## EuCuAs [I41md]
PBEsol results
unit cell dimension a: 4.106 Å
unit-cell parameter c: 14.29 Å
ρ: 8.008 g cm⁻³
average nearest-neighbor distance ⟨dNN⟩: 2.627 Å
shortest interatomic distance involving Cu: 2.373 Å

## Mg2YSbO6 [R3], +3.6% shear strain between [0001] and [1-100]
r2SCAN results
remark: doubtful
hole effective mass (harmonic mean over directions): 3.716 m_e

## Be₂SbN₃ [Cmc2₁]
PBEsol results
enthalpy of formation: -0.5 eV per atom

## rhombohedral Al4C3 [R-3m], +1.12% shear strain between [0001] and [11-20]
r2SCAN+rVV10 results
hole effective mass (harmonic mean over directions): 0.749 m_e
strain energy per atom: 0.504 meV per atom
shearing stress: 1.283 GPa

## Ru₄Pd₄Ni [I4/mmm], uniaxial [001] strain of +1%
r2SCAN results
unit cell dimension a: 8.125 Å
unit-cell parameter c: 3.810 Å
ρ: 11.73 g cm⁻³
average nearest-neighbor distance ⟨dNN⟩: 2.615 Å
shortest Ni–X distance (X in the first shell): 2.690 Å
distance from nickel to the furthest atom in its first coordination sphere: 2.800 Å

## Ga4SiC4 [P63mc], on the lattice of Al4SiC4
r2SCAN results
average nearest-neighbor distance ⟨dNN⟩: 1.927 Å
average first-shell bond length around the Ga site: 2.031 Å

## Sc₄CoCu₂Ga [R3̄m]
r2SCAN results
unit cell dimension a: 4.569 Å
unit-cell parameter c: 22.36 Å
ρ: 5.368 g cm⁻³
average nearest-neighbor distance ⟨dNN⟩: 2.721 Å
shortest Ga–X distance (X in the first shell): 2.849 Å
distance from gallium to the furthest atom in its first coordination sphere: 3.194 Å

## δ-vanadyl phosphate, uniaxial strain ∥ [001]: +2%, transverse dimensions constant
PBEsol results
lowest zone-center optical phonon frequency (negative if imaginary): 37.59 cm^-1
mean clamped-ion dielectric constant: 4.075
n∞ (orientational average): 2.019
birefringence Δn (ne − no): 0.192